First-principles data

BaCaHf₂O₆ (P4mm, #99), P4mm order with 67% unlike pairs | MACE-MPA-0 (machine-learned potential) | formation enthalpy -3.48 eV atom⁻¹
Nb2W2Mo (I4/mmm), +4.5% biaxial strain in the (001) plane, other dimensions held | DFT-LDA | DOS near EF (about ±0.2 eV) 0.598 states/eV per atom | E_strained − E_unstrained 112.9 meV atom⁻¹ | average in-plane stress (σxx + σyy)/2 (tensile > 0) 23.00 GPa
LaGa3Te4 (I422) | r²SCAN | formation enthalpy -0.63 eV atom⁻¹
PbCdTe₂ (R3̄m, #166), -0.5% biaxial strain in the (0001) plane | GGA-PBE | V/N 31.5 Å^3/atom
Ba2TiSnO6 (Pmm2) | HSE03 | calculated band gap 2.85 eV
WMo₃S₈ (Cm, #8), +1.5% uniaxial strain along [001] | PBE+D3(BJ) | E_strained − E_unstrained 2.589 meV atom⁻¹ | σ (uniaxial, tension positive) 3.175 GPa
MoN (P63/mmc) | PBE+D2 (remark: doubtful: it includes the strain energy of another functional's geometry) | formation enthalpy -0.53 eV atom⁻¹; vs measured: MoN (phase not stated): formation enthalpy -70 kJ/mol
VCrSe2 (C2/m), -1% biaxial strain in the (001) plane | GGA-PBE | longest Se–neighbour distance in the first coordination sphere 2.665 Å | (001) out-of-plane strain 1.051 %
In3AlO6 (R3), +2% biaxial strain in the (10-10) plane | DFT-LDA | average in-plane stress (σxx + σyy)/2 (tensile > 0) 5.655 GPa
Li₃In (Pm3̄m, #221) | SevenNet-0 (machine-learned potential) | bulk modulus 24 GPa
LiScVS₄ (P2/m, #10) | SevenNet-l3i5 (machine-learned potential) | V/N 19.1 Å^3/atom
Mg2ScNbO6 (P4/mmm) | r²SCAN | V/N 12.5 Å^3/atom